DFT results

[PBEsol on HSE06 geometries] low quartz (silicon(IV) oxide), defect pair of a zirconium atom occupying a silicon lattice site and a potassium interstitial (Zr_Si–Kᵢ), charge 0, spin 1/2, about C1 symmetry, nucleus: K with 8 O at 2.43 to 3.04 Å, part of the defect, 3.22 Å from the atom with the most spin (remark: this charge is never the stable one; the isotropic part lacks core polarization): isotropic ³⁹K hyperfine coupling a = 8.55 MHz, b for ³⁹K (A∥ = a + 2b) = 0.22 MHz
[PBEsol on HSE06 geometries] wurtzite gallium mononitride, potassium atom occupying a gallium lattice site (KGa), charge +1, spin 3/2, about Cs symmetry, nucleus: K with 5 N at 2.36 to 3.20 Å, part of the defect, 2.36 Å from the atom with the most spin (remark: a state with opposed spins is lower; the ground state is unsure; the isotropic part lacks core polarization): isotropic ³⁹K hyperfine coupling a = 0.05 MHz, b for ³⁹K (A∥ = a + 2b) = -0.94 MHz